DFT results

GGA-PBE gives a 2D sheet of Ga6Te5Se a mean distance to the nearest neighbour of 2.570 Å, a height between the outermost atoms of 5.089 Å, a lattice constant a of 7.063 Å, a mean distance from Se to its 3 nearest neighbours of 2.524 Å and a mean distance from Te to its 3 nearest neighbours of 2.700 Å. r2SCAN+D3(BJ)-ATM predicts that a neutral Ge monovacancy (site 2 of 2) in monoclinic ordered Ge0.75Si0.25O2 (P2/m, #10) (48-atom cell) has a net spin moment of the cell of 4 μB and a largest spin moment on one atom of 0.661 μB. HSE gives trigonal TiPBr (P3m1, #156) a calculated band gap of 1.88 eV. WC predicts that H substituting for C in Na5C3N6 (Im-3m) (1 in 6) has a substitution energy of 6.12 eV. r²SCAN gives the (110) face of tetragonal Ti2CoAl3 (P4mm, #99) (8.2 Å film) (remark: doubtful: it includes the strain energy of another functional's geometry) a surface energy of 1.73 J/m². GGA-PBEsol predicts that the (110) face of tetragonal VNbC2 (P4/mmm, #123) (8.7 Å film) has a density of states within about 0.2 eV of the Fermi level of 0.555 states/eV per atom. GGA-PBEsol predicts that the (10-10) face of hexagonal ZrN (P63/mmc, #194) (5.5 Å film) has a density of states within about 0.2 eV of the Fermi level of 0.434 states/eV per atom. PET-OMat-S (machine-learned potential) predicts that substitutional Pb on the In site (site 2 of 3) in monoclinic ordered In0.6Al0.4P0.8As0.2 (Cm, #8) (1 in 9) has a substitution energy of 1.28 eV. LDA gives substitutional Cl on the Br site in hexagonal VPBr (P63mc, #186) (1 in 8) (remark: doubtful: it includes the strain energy of another functional's geometry) a substitution energy of -0.45 eV. PBE+D3(BJ) predicts that orthorhombic Sn2NBr (Pmn21, #31) has a volume of 23.0 Å³ per atom. r²SCAN predicts that substitutional Cd on the In site (site 4 of 4) in monoclinic ordered In0.8Ga0.2As (Cm, #8) (1 in 12) (remark: doubtful) has a substitution energy of 0.95 eV. GGA-PBE predicts that substitutional F on the O site in tetragonal HfO2 (P42/nmc, #137) (25% F) has a lattice constant c of 5.429 Å and a mean distance from the doped site to its 2 nearest neighbours of 2.217 Å.